Computed values

Sr2BaCa3N2Sb2 in Fmmm | LDA | formation energy referenced to the P4/mmm phases of SrCa2NSb and SrBa2NSb: 22.87 meV/atom